Computed values

| compound | method | perpendicular height of zirconium measured from the outermost atoms of the clean surface [angstrom] | shift of Zr from its lattice site [angstrom] | d$_{min}$(Zr–Ni) [angstrom] | d$_{min}$(Zr–Si) [angstrom] | Bader net atomic charge Q(Zr) [e] | maximum displacement of the host atoms [angstrom] |
|---|---|---|---|---|---|---|---|
| Zr substituting for one Si atom in the outermost atomic layer of Si-terminated NiSi$_{2}$(111) | rev-vdW-DF2 | 0.44 | 0.44 | 2.52 | 2.88 | 1.30 | 0.06 |